Calculated properties

DFT (r2SCAN) run on cubic ordered Mg₀.₇₅Zn₀.₂₅S (space group P-43m, No. 215) finished: phononic thermal conductivity κ_ph parallel to the crystallographic a axis at room temperature from the BTE at the r2SCAN level = 17.71 W/(m K), lattice contribution to the thermal conductivity along b at room temperature (Boltzmann transport, r2SCAN meta-GGA) = 17.71 W/(m K), κ_ph ∥ c (300 K, BTE, r2SCAN) = 17.71 W/(m K), MFP below which phonons contribute 50% of κ_lat at room temperature (r²SCAN, BTE) = 70.6 nm, isotopically pure average lattice thermal conductivity at room temperature (r2SCAN, BTE) = 18.65 W/(m K), r2SCAN BTE 4ph share of heat-carrying phonon scattering at room temperature = 9.1 %
Boltzmann equation in the hybrid HSE06, with Se's mass set to 127.6 run on stannite CuZn2GaSe4 (space group I-42m), temperature: 300, grain: 20, mass of: Se, mass: 127.6 finished: HSE06 mean phonon thermal conductivity κ_ph from the Boltzmann transport equation for 20 nm grains at room temperature with the mass of one atomic species altered = 2.18 W/(m K)
DFT (r2SCAN) run on cubic Ti₃GaC (space group Pm-3m, No. 221) finished: shear modulus = 106 GPa, tensile modulus = 261 GPa
hybrid DFT (HSE06) run on orthorhombic Ba₂PrInSe₅ (space group Cmc2₁, No. 36) (remark: without spin-orbit coupling) finished: assured p-type complexity factor at the HSE06 level = 1.4, assured hole DOS mass m_dh calculated with the HSE06 hybrid functional = 1.11 m_e, electron complexity factor (HSE06) = 1, minimum eigenvalue of the electron effective mass tensor at the HSE06 level = 0.17 m_e, largest principal electron effective mass (HSE06) = 0.49 m_e, smallest HSE06 direct gap between the first and second conduction bands near the band edge = 0.50 eV
vdW-DF-cx run on trigonal Ba₂Bi₂Te₅ (space group P-3m1, No. 164) (remark: without spin-orbit coupling) finished: computed band-gap energy = 0.5 eV
r2SCAN+rVV10 run on orthorhombic MgNiIn₄ (021) (space group Cmcm, No. 63), spin-paired calculation finished: vacuum work function = 3.9 eV
DFT (r2SCAN) run on tetragonal SrPd₄P₂ (221) (space group P4₂/mnm, No. 136) finished: surface energy per unit area = 1.0 J/m2
DFT (r2SCAN) run on cubic CoGe₂ (cobalt digermanide) (space group Fm-3m, No. 225) finished: ρ = 7.72 g/cm^3, formation energy with respect to competing phases = 62 meV atom⁻¹, atomisation energy per atom = 4.17 eV/atom, total density of states (TDOS) at E_F = 0.42 per eV per atom; vs experiment: CoGe2 (face-centered orthorhombic): density = 7.5 g/cm³